{"compound": "Hf2Ge", "space_group": "#140", "method": "DFT-PBEsol", "volume [Å³/atom]": 19}
{"compound": "LaAl4", "space_group": "#139", "method": "DFT-PBE", "volume [Å³/atom]": 21}